Li2ZnSnSe4(101) (I-42m); r²SCAN+rVV10; surface energy: 0.62 J/m²
MnIrSi (Pnma); r²SCAN; formation energy: -0.71 eV per atom
beta-Ca; r²SCAN; resistivity at 300 K of a square wire 8 nm wide in r2SCAN, with any correction for spin-orbit coupling: 26.6 μΩ cm; Drude lifetime of the electrons at 300 K in r2SCAN, with any correction for spin-orbit coupling: 22.7 fs; phonon-limited resistivity at 77 K by Ziman's formula in r2SCAN, with any correction for spin-orbit coupling: 1.94 μΩ cm; plasma energy in r2SCAN, with any correction for spin-orbit coupling: 4.88 eV; rise of the phonon-limited resistivity with temperature at 300 K in r2SCAN, with any correction for spin-orbit coupling: 0.343 % per K; ratio of the highest to the lowest resistivity by direction in r2SCAN, with any correction for spin-orbit coupling: 1.00
RbAu3Se2 (P-3m1); HSE06 with spin-orbit coupling; inversion energy by HSE06 (negative if inverted): 2.39 eV; band gap by HSE06 with spin-orbit coupling: 1.84 eV; topological band gap by HSE06: 0.00 eV
Nb2O2(Se2O5)(SeO3)2 (Pc), (010) surface; r²SCAN+rVV10; surface energy: 0.75 J/m²
KAg2As2 (I4/mmm), gap: HSE06, wavelength: 193, period: 100, width: 30, height: 150; an index that was given by hand (remark: with an index that was given by hand); wire-grid extinction ratio at 193 nm: 19.2 dB; wire-grid transmittance at 193 nm: 27 %; film's refractive index n at 193 nm: 1.58; film's extinction coefficient k at 193 nm: 1.61
HoTaC2 (R-3m); r²SCAN; width of the hyperbolic range of photon energy: 0.00 eV; chroma C*: 4; lightness L*: 74; redness a*: -1; yellowness b*: 4; least plasma energy over polarisations: 3.32 eV
Ga4GeAs2Te (I-42m); r²SCAN+rVV10; formation energy: -0.32 eV per atom
Fe2GeSi (P4/mmm); r²SCAN, from the Fermi surface; mean plasma frequency: 3.75 eV
Y3GaO6 (Cmc2_1); r²SCAN; shear modulus: 68 GPa; Young's modulus: 178 GPa
RbBaTaS4 (Pnma); r²SCAN+rVV10; volume: 29.2 Å³ per atom
chalcopyrite MgSnP2, temperature: 600, bands: hse06, doping: 21; Boltzmann transport at a constant relaxation time (r²SCAN's bands fitted to HSE06's, with spin-orbit coupling); Seebeck coefficient with 10²¹ electrons per cm³ at 600 K from the bands alone: -110 μV/K; conductivity mass with 10²¹ electrons per cm³ at 600 K: 0.51 mₑ; complexity factor with 10²¹ electrons per cm³ at 600 K: 7.8; peak power factor with electrons at 600 K for 10 fs: 66.3 μW/(cm K²); peak power factor with electrons at 600 K for 10 fs along the best axis: 73.7 μW/(cm K²); ratio of the best axis's peak power factor with electrons at 600 K to the worst axis's at that doping: 1.4
Y8TiN6(0001) (R-3); GGA-PBEsol; surface energy: 1.11 J/m²
InGaS3 (P61); r²SCANh (remark: without LO-TO splitting); highest zone-center phonon: 384 cm⁻¹
TbAl4 (Imma); r²SCAN; bulk modulus: 83 GPa
Ti6C5 (C2/m); isotropic Eliashberg theory in r²SCAN; superconducting temperature by isotropic Eliashberg theory: 0.0 K
Sc3Hf3N5 (C2/m); r²SCAN; density: 8.90 g/cm³; energy above competing phases: 67 meV/atom; cohesive energy: 6.93 eV/atom; states at Fermi level: 0.29 per eV per atom
Ga4SnSb2Te (I-42m); strained cells' levels (r²SCAN, without spin-orbit coupling); electrons' deformation potential: 8.1 eV
Ti5Ge3 (P6_3/mcm); r²SCAN; shear modulus: 89 GPa; Young's modulus: 220 GPa
YRhGa (Pnma); r²SCAN; shear modulus: 29 GPa; Young's modulus: 81 GPa
Ca3Ac2Ge4 (P2_1/c); HSE; calculated band gap: 0.44 eV
CeNiTeO6(103) (P4_2nm); r²SCAN+U; surface energy: 1.19 J/m²
Pb4ZrTi3O12 (I4mm); HSE; calculated band gap: 3.45 eV
Ba2Cu(PO4)2 (C2/m); r²SCAN+U; highest vibration at Γ, without the longitudinal shift: 1110 cm⁻¹; share of the strongest infrared line in the strength of all: 29 %; strength of the strongest infrared line: 2143 km/mol per formula unit; strength per volume of all the infrared lines: 35.75 km/mol per Å³; frequency of the strongest infrared line: 935 cm⁻¹